Calculated properties

According to HSE06 on r2SCAN geometries, an H atom (neighbours Zn at 1.65 Å (which has 3 O), Zn at 1.75 Å (5 O); nearest O at 2.69 and 2.70 Å) at an O vacancy holding two H (charge 0; as two H on metals; the missing O was bonded to 1 In, 1 Ga and 1 Zn; nearest metals Zn at 2.1 Å, In at 2.1 Å, Zn at 2.7 Å, Ga at 3.0 Å and Ga at 3.1 Å) in amorphous InGaZnO4 cooled from the melt at 3 K/ps (remark: such values missed their lab check, which had only other elements; a learned potential made the glass) has a C_Q(²H) of -0.042 MHz and an electric field gradient asymmetry parameter of 0.76.